[DFT-r2SCAN] orthorhombic Ni5Ca in Imma: magnetisation = 0.37 T, spin polarisation at Fermi level = -69 %
[DFT-r2SCAN] tetragonal SnZn4Ni15 in P4/mmm: mean Bader charge (Ni) = -0.12 e, mean Bader charge (Zn) = 0.32 e, mean Bader charge (Sn) = 0.60 e
[r2SCAN+rVV10] tetragonal SnCs2ICl3 in I4mm: nearest neighbours (Sn–Cl) = 2.70 Å, nearest neighbours (Sn–I) = 3.27 Å, nearest neighbours (Cs–Cl) = 3.57 Å
[r2SCAN+rVV10] orthorhombic MnPbBaSe3 in Cmcm: band centre from the valence band top (filled shells, Mn 3d) = -2.91 eV, electrons per atom (filled shells, Se 4p) = 5.0, band centre from the valence band top (filled shells, Se 4p) = -2.21 eV
[DFT-r2SCAN] monoclinic Rh2Co3La8 in C2/m: states at the Fermi level per eV per atom of its element (La 5d) = 0.67, states at the Fermi level per eV per atom of its element (La 4f) = 0.070, states at the Fermi level per eV per atom of its element (Co 3d) = 0.26, states at the Fermi level per eV per atom of its element (Rh 4d) = 0.16
[r2SCAN+rVV10] monoclinic CsH3PO3F in P21/c: bulk modulus = 22 GPa
[DFT-r2SCAN] tetragonal Ga3In4MgSr2 in P-4m2: electrons per atom (filled shells, In 5s) = 1.2, band centre from the Fermi level (filled shells, In 5s) = -5.95 eV, electrons per atom (filled shells, In 5p) = 2.4, band centre from the Fermi level (filled shells, In 5p) = -2.97 eV, electrons per atom (filled shells, Ga 4s) = 1.2, band centre from the Fermi level (filled shells, Ga 4s) = -6.66 eV
[r2SCAN+rVV10] Na2ThGeSe4 in P2/m: field gradient Vzz (Th) = -13.5 ×10²¹ V/m², field gradient's asymmetry (Th) = 0.90, quadrupole coupling size (Th) = 1018 MHz, highest NQR line (Th) = 273 MHz, field gradient Vzz (Ge) = 1.99 ×10²¹ V/m², field gradient's asymmetry (Ge) = 0.02